Simulation summary

Formula, Space group, Method, Bulk modulus [GPa]
BaCa2Sb2, "P-3m1, #164", r2SCAN, 32
TlAuI2, "C2/m, #12", PBEsol, 10
LiTiRhSi, "F-43m, #216", PET-OMAD-S+D3(BJ) (machine-learned potential), 168
MoIr4Al3, "P4/mmm, #123", PBEsol, 259
BaMgBiH, "P3m1, #156", PBEsol, 33
Ta2PdSi2, "Immm, #71", HSE06, 226
Cs2KIrBr6, "Fm-3m, #225", PBEsol, 18
CsIn2NbTe4, "I-42m, #121", PBEsol, 17
TaNbCo6Al4, "I4/mmm, #139", PBEsol, 208
Cd2Hg2SeTe3, "R3m, #160", PET-OMAD-S (machine-learned potential), 42
Li2SrBr4, "C2/m, #12", PBEsol, 11
K2BiF6, "P-3m1, #164", HSE06, 23